DFT results

HSE06 predicts that BiSbGa2O6 [Cm] has an atomic volume of 13.2 Å³ per atom.
HSE06 predicts that Cd2HgTe3 [Cmc21] has an a-axis lattice constant of 13.90 Å, a lattice constant b of 8.028 Å, a cell length c of 7.605 Å, a ρ of 6.324 g/cm3, an average nearest-neighbor distance of 2.841 Å and a smallest interatomic separation of 2.840 Å.
N12-SX predicts that the (11-20) surface of MgBe2Zn2S5 [R3m] (film 3.7 angstroms in thickness) has a calculated minimum direct band gap of 4.500 eV.
PBEsol gives the (010) surface of CsBC2F8 [P21/m] (film 7.5 angstroms in thickness) an ionization potential of 7.29 eV.
LDA predicts that a neutral Mo vacancy (V_Mo) (next to 3 Se and 3 Te) in Mo2SSe2Te [P-6m2] (36 atoms per supercell) has a net spin magnetisation per cell of 0.003 Bohr magnetons and a maximum site-projected spin moment of 0.000 Bohr magnetons.
r2SCAN gives a Pb-on-In substitution (Pb_In) (6-fold site) in inverse spinel magnesium indium oxide [Imma] (1 of 8 replaced) a substitution energy of 2.97 eV.
MACE-MPA-0 (machine-learned potential) gives Fe4CoPt2Ni [P4mm] a bulk modulus B of 195 GPa.
r2SCAN gives Pd7Au3Zn2 [Fmmm] a near-Fermi-level density of states (DOS, window half-width ≈ 0.4 eV) of 0.650 states/eV per atom.
r2SCAN predicts that the (11-20) surface of CoAg [P3m1] (6.7 Å film) has a near-Fermi-level density of states (DOS, window half-width ≈ 0.2 eV) of 0.551 states/eV per atom, a degree of spin polarisation around E_F of -50.43 % and a maximum site-projected spin moment of 2.148 Bohr magnetons.
PBEsol predicts that Y5PtTe4 [I4/mmm] has a wavenumber of the lowest-lying optical phonon at the Brillouin zone centre (negative if imaginary) of 34.88 cm-1.
GLLB-SC gives a nanosheet of Sn2PtSe6 [R-3] (layer number N = 1) a calculated VBM–CBM gap of 2.36 eV.
r2SCAN+D3(BJ) gives Se substituting for P (site 1 of 8) in Ga3Al3B2P8 [R3m] (1 in 24) (remark: doubtful: the k-mesh, or the interpolation on it, may be too coarse) a net spin magnetisation per cell of 0.250 Bohr magnetons and a maximum site-projected spin moment of 0.049 Bohr magnetons.
vdW-DF-cx gives Nb2Si [I4/mcm] a near-Fermi-level density of states (DOS, window half-width ≈ 0.4 eV) of 0.722 states/eV per atom.
r2SCAN predicts that As substituting for Se in MgSe [P42/mnm] (1 in 16) has a substitution energy of 2.92 eV.
HSE06 predicts that a neutral N interstitial in CrAu3 [I4/mmm] (32-atom cell) has a near-Fermi-level density of states (DOS, window half-width ≈ 0.4 eV) of 0.245 states/eV per atom, a degree of spin polarisation around E_F of -13.33 %, a net spin magnetisation per cell of 2.109 Bohr magnetons and a maximum site-projected spin moment of 4.025 Bohr magnetons.
PET-OMAD-S (machine-learned potential) gives Cd2Hg2STe3 [Cm] a bulk modulus B of 43 GPa.
PBEsol gives Cs2SnBr4I2 [I4/mmm] a bulk modulus B of 11 GPa.
r2SCAN predicts that the (100) surface of Mn3Co4Ga [I4/mmm] (film 9.9 angstroms in thickness) has a net magnetization of 1.87 μB per atom.
rVV10 predicts that a Ta-on-W substitution (Ta_W) in NbWTe4 [P-3m1] (1 of 6 replaced) has a near-Fermi-level density of states (DOS, window half-width ≈ 0.4 eV) of 0.605 states/eV per atom.
r2SCAN gives the (100) surface of In3GaAs2Sb2 [C2/m] (film 13.4 angstroms in thickness) a calculated VBM–CBM gap of 0.00 eV.
PBEsol gives a neutral Hf vacancy (V_Hf) in HfNi6Sn [P4/mmm] (32-atom cell, chemical potentials of the pure elements) an E_f of 4.96 eV.
PBEsol predicts that cubic antiperovskite Na3SeH has a polycrystalline P-wave velocity of 4.579 km/s, an aggregate shear-wave velocity V_S of 2.821 km/s and a θ_D from elastic constants of 352.2 K.
PBEsol predicts that neutral Se on the Sn site (Se_Sn) (next to 4 S and 2 Se) in VSn3S6Se2 [Cm] (24 atoms per supercell) has a near-Fermi-level density of states (DOS, window half-width ≈ 0.4 eV) of 0.323 states/eV per atom, a degree of spin polarisation around E_F of 42.95 %, a net spin magnetisation per cell of 1.93 Bohr magnetons and a maximum site-projected spin moment of 1.069 Bohr magnetons.
TASK predicts that the (11-20) surface of Pb4SnSSe4 [R3m] (film 8.5 angstroms in thickness) has an ionization potential of 4.48 eV.
SevenNet-l3i5 (machine-learned potential) predicts that a P-on-Cu substitution (P_Cu) in chalcopyrite copper aluminum sulfide (1 of 8 replaced) has a substitution energy of 2.94 eV.
PBEsol+D3(BJ) predicts that In at a substitutional site (In_Te) in tellurium [Pm-3m] (1 of 64 replaced) (remark: doubtful: it includes the strain energy of another functional's geometry) has a substitution energy of -0.36 eV.
PET-OMat-S (machine-learned potential) gives an As-on-Se substitution (As_Se) (site 2 of 2) in Cd3SSe2 [P31m] (1 of 12 replaced) a substitution energy of 1.63 eV.
PET-MAD-S 1.6 (machine-learned potential) gives the (100) surface of Pb2CdSeTe2 [Imm2] (film 8.7 angstroms in thickness) a surface energy γ of 0.27 J/m^2.
HSE06 gives neutral Al on the Cu site (Al_Cu) in TaCuAl2 [P4/mmm] (32 atoms per supercell) a near-Fermi-level density of states (DOS, window half-width ≈ 0.4 eV) of 0.220 states/eV per atom.
HSE06 gives a neutral Ga vacancy (V_Ga) (site 2 of 2) in ordered Ga0.375Al0.625As [Pmm2] (64 atoms per supercell) a calculated largest gap near E_F of 1.649 eV and a calculated energy separation between the highest filled and lowest empty states of 0.000 eV.
PET-OMat-S (machine-learned potential) predicts that Ti2TaGe2 [P4/mbm] has an atomic volume of 16.3 Å³ per atom.
PBEsol gives the (100) surface of In3B2PAs4 [Imm2] (film 5.7 angstroms in thickness) a surface energy γ of 0.57 J/m^2.